Computed values

We ran hybrid DFT (HSE06) on neutral Zr_Pb in Zr5Pb3Se [P63/mcm] (supercell of 36 atoms) and found that its mean density of states in a window of roughly ±0.4 eV centred on EF is 0.416 states/eV per atom.
We ran EAM (force field) on ordered Ta2W2.5Mo0.5 [P4/mmm] and found that its G_VRH is 110.0 GPa, its isotropic Young's modulus in the Voigt–Reuss–Hill (VRH) scheme is 288.0 GPa, its c11 is 373.9 GPa, its c12 is 188.2 GPa, its c13 is 188.7 GPa and its c33 is 377.9 GPa.